Calculated properties

According to PBEsol+D3, the (010) surface of SrTeO4 in P2/c (6.0 Å film) has an electron affinity of 3.34 eV.